SevenNet-l3i5 (machine-learned potential) predicts that Se_P in AlInPSb in R3m (on 1 of 7 sublattice sites) has a substitution energy of -0.15 eV.

PET-MAD-S 1.6 (machine-learned potential) predicts that F_N in cubic ZrN (on 1 of 16 sublattice sites) has a substitution energy of 0.01 eV.

PET-OMat-S (machine-learned potential) gives Y_Ba in BaSb2O6 in P-31m (on 1 of 6 sublattice sites) a substitution energy of -0.08 eV.

DFT (r2SCAN) predicts that Ni_Pt in Hg2Pt in P4/mmm (on 1 of 8 sublattice sites) has a substitution energy of 0.51 eV.

DFT (PBEsol) gives N_O in α-quartz SiO2 (on 1 of 18 sublattice sites) a substitution energy of 5.28 eV.

r²SCAN+rVV10 gives Cr_Mo in Pt2MoW in Pmm2 (on 1 of 8 sublattice sites) (remark: doubtful: it includes the strain energy of another functional's geometry) a substitution energy of 0.66 eV.

DFT (PBEsol) gives Al_In in InSc3N4 in Cmmm (on 1 of 4 sublattice sites) a substitution energy of -2.54 eV.

SevenNet-l3i5+D3(BJ) (machine-learned potential) predicts that Bi_S in Hf2SSe3 in P-3m1 (on 1 of 6 sublattice sites) has a substitution energy of 3.10 eV.

optB88-vdW predicts that W substituting for Nb in TaNb2C3 in P-3m1 (1 in 8) (remark: doubtful: it includes the strain energy of another functional's geometry) has a substitution energy of 1.65 eV.

DFT (PBE) gives Zn substituting for In in InGa2N3 in P63mc (1 in 6) (remark: doubtful: it includes the strain energy of another functional's geometry) a substitution energy of 0.62 eV.

DFT (PBEsol) predicts that Si_Al (site 2 of 3) in AlGaN2 in Cm (on 1 of 9 sublattice sites) has a substitution energy of 2.37 eV.

DFT (PBE) predicts that Mg substituting for Ag in La2IrAgSb2 in R3m (1 in 4) has a substitution energy of 0.79 eV.

DFT (r2SCAN) predicts that Ga substituting for C in MoCSi in I4mm (1 in 9) has a substitution energy of -2.17 eV.

DFT-LDA predicts that Mo_Fe (site 3 of 3) in RuFe7 in P-6m2 (on 1 of 21 sublattice sites) (remark: doubtful: it includes the strain energy of another functional's geometry) has a substitution energy of 0.14 eV.

DFT (r2SCAN) gives Sn_Si (next to 4 Si and 4 Zr) in C49 ZrSi2 (+1.2% (001) epitaxial strain, dopant fraction 1/20) (remark: doubtful: it includes the strain energy of another functional's geometry) a substitution energy of 0.53 eV.

PET-OMat-S (machine-learned potential) gives Ga_Si (site 3 of 6) in SiGe in P3m1 (on 1 of 18 sublattice sites) a substitution energy of 0.30 eV.